{"formula": "CoNi4Si10", "sg": "Immm", "xc": "PET-OMat-S (machine-learned potential)", "formation energy [eV/atom]": -0.39}
{"formula": "CoCu2Au", "sg": "F-43m, no. 216", "xc": "PBE", "mass per unit volume [g cm⁻³]": 11.81, "average distance from each atom to its closest neighbor [Å]": 2.595, "a-axis lattice constant [Å]": 5.994, "average of the 8 shortest interatomic distances from the Co site [Å]": 2.595}
{"formula": "4H-ZnS", "xc": "HSE06", "calculated band-gap energy [eV]": 3.52, "measured": "band gap 3.85 eV (4H)"}
{"formula": "ordered Hf0.75Zr0.25O2", "sg": "P-42m, no. 111", "case": "+0.8% (001) biaxial strain", "xc": "PBE", "a-axis lattice constant [Å]": 5.142, "lattice constant c [Å]": 5.234, "mass per unit volume [g cm⁻³]": 9.054, "average distance from each atom to its closest neighbor [Å]": 2.082, "minimum first-shell distance around Zr [Å]": 2.087, "d_max from Zr to its first coordination shell [Å]": 2.087}
{"formula": "Cd2MgSe3", "sg": "P21, no. 4", "case": "+0.5% uniaxial strain parallel to [010]", "xc": "PBEsol", "remark": "doubtful: it relaxed to a cell whose proportions differ from the given one's by over 8%", "calculated direct gap Eg,dir [eV]": 1.141}
{"formula": "α-GaN", "case": "-1.5% (11-20) biaxial strain", "xc": "HSE06@PBE", "calculated direct gap Eg,dir [eV]": 3.329, "measured": "unstrained GaN (P63mc): band gap 3.3 eV (298 K)"}
{"formula": "merenskyite (PdTe2)", "case": "-1% (0001) biaxial strain", "xc": "PBE", "remark": "without LO-TO splitting", "ω_max(Γ) [cm⁻¹]": 180}
{"formula": "antiperovskite ZnMn3C", "xc": "RPBE", "net spin moment [Bohr magnetons per atom]": 1.37, "measured": "saturation moment per atom 0.948 μB (perovskite, printed per Mn atom)"}
{"formula": "Li4Ag2ZnGe", "sg": "R3m", "xc": "PBEsol", "formation energy [eV/atom]": -0.28}
{"formula": "Sn8Zn3Eu", "sg": "I41/amd, no. 141", "xc": "PBE+U", "net spin moment [Bohr magnetons per atom]": 0.00}
{"formula": "PtHg2", "sg": "P4/mmm", "case": "-1.5% uniaxial strain along [110]", "xc": "r2SCAN", "remark": "without LO-TO splitting", "ω_max(Γ) [cm⁻¹]": 162}
{"formula": "ordered V3Sn0.5Ge0.5", "sg": "Pm-3, no. 200", "xc": "PBE", "cell volume per atom [Å^3/atom]": 14.4}
{"formula": "theta-Al2O3", "case": "shear strain of +4.5% between the [010] and [100] directions", "xc": "LDA", "average distance from each atom to its closest neighbor [Å]": 1.782, "minimum first-shell distance around O [Å]": 1.752, "d_max from O to its first coordination shell [Å]": 2.000}
{"formula": "Zn2Cd3Pt3", "sg": "Pmm2, no. 25", "xc": "PET-OMAD-S (machine-learned potential)", "Hill shear modulus [GPa]": 40.40, "modulus of elasticity (Hill average) [GPa]": 111.2}
{"formula": "PdSe", "sg": "Fm-3m", "xc": "r2SCAN", "bulk modulus [GPa]": 121}
{"formula": "MgZnSe2", "sg": "Cm", "case": "-1.2% uniaxial strain along [001]", "xc": "PBE", "cell volume per atom [Å^3/atom]": 25.7}
{"formula": "GaB3N2P2", "sg": "Pmm2", "xc": "LDA+SOC", "remark": "doubtful: it includes the strain energy of another functional's geometry", "formation energy [eV/atom]": -0.13}
{"formula": "Ga2NP", "sg": "P-6m2", "case": "on the lattice of Al2NP", "xc": "rVV10", "remark": "without LO-TO splitting", "ω_max(Γ) [cm⁻¹]": 581}
{"formula": "ordered In0.5Ga1.5O3", "sg": "Cm, no. 8", "case": "-1% uniaxial strain parallel to [100]", "xc": "PET-OMat-S+D3(BJ) (machine-learned potential)", "total energy per atom referenced to zero strain [meV atom⁻¹]": 0.458, "applied uniaxial stress (σ > 0 for tension) [GPa]": -1.286}
{"formula": "Föppl-structure LiO", "case": "+1% uniaxial strain parallel to [11-20]", "xc": "PBE", "remark": "doubtful", "harmonic mean of the directional hole effective masses [m0]": 2.710}
{"formula": "WZrGe", "sg": "Ima2, no. 46", "xc": "PBEsol", "DOS within ~0.2 eV of EF [states/eV per atom]": 0.539}
{"formula": "cubic InP", "sg": "F-43m, no. 216", "xc": "HSE06", "calculated direct gap Eg,dir [eV]": 1.224, "measured": "band gap 1.3 eV (300 K)"}
{"formula": "cubic ZrCaO3", "case": "fixed SrZrO3 cell", "xc": "GW (G0W0 from PBEsol)", "calculated direct gap Eg,dir [eV]": 5.211}
{"formula": "SnCd5O6", "case": "nanosheet", "xc": "PBE", "average electron effective mass [m0]": 0.65}
{"formula": "CrBi2O6", "sg": "I-42m, no. 121", "xc": "PBE", "formation energy [eV/atom]": -1.47}
{"formula": "GaHgSeTe", "sg": "C2, no. 5", "case": "fixed InGaSeTe cell", "xc": "revPBE", "calculated direct gap Eg,dir [eV]": 1.254}
{"formula": "VTe2", "case": "nanosheet, biaxially strained in plane by +3%", "xc": "PBEsol", "average distance from each atom to its closest neighbor [Å]": 2.686, "vertical distance between the top and bottom atoms [Å]": 3.394, "minimum first-shell distance around Te [Å]": 2.686, "d_max from Te to its first coordination shell [Å]": 2.686}
{"formula": "ordered AgGa0.5Al0.5O2", "sg": "C2/m, no. 12", "xc": "rSCAN", "cell volume per atom [Å^3/atom]": 10.9}
{"formula": "NbSi4C5", "sg": "R3m, no. 160", "xc": "PET-MAD-S 1.6 (machine-learned potential)", "cell volume per atom [Å^3/atom]": 11.1}
{"formula": "Al3B5As8", "sg": "Pm, no. 6", "case": "at 6 GPa", "xc": "PW91", "DOS within ~0.4 eV of EF [states/eV per atom]": 0.218}
{"formula": "Cu2Pt", "sg": "P-3m1, no. 164", "case": "+1% (0001) biaxial strain", "xc": "revPBE", "DOS within ~0.2 eV of EF [states/eV per atom]": 0.393, "Fermi velocity averaged over the Fermi surface [10⁵ m/s]": 7.771, "total energy per atom referenced to zero strain [meV atom⁻¹]": 2.574, "mean biaxial stress (tension positive) [GPa]": 2.865}
{"formula": "diamond cubic Si", "sg": "Fd-3m", "xc": "LDA", "calculated direct gap Eg,dir [eV]": 2.605, "measured": "smallest direct gap 3.4 eV (diamond, approximate)"}